Simulation summary

r2SCAN+rVV10 predicts that the reaction O-H* + SiH3(NEt2) → O-SiH3* + HNEt2 (first ligand exchange) on α-cristobalite SiO2(101) with 4.9 single silanols per nm² (1.63 nm² cell) (remark: this method missed its lab check on barriers) has an activation energy from the adsorbed state of 0.27 eV, a transition-state energy relative to the separated reactants of -0.56 eV, a backward activation energy from the adsorbed product complex of 0.82 eV and an overall energy barrier including desorption (largest rise from any state to a subsequent one) of 0.74 eV.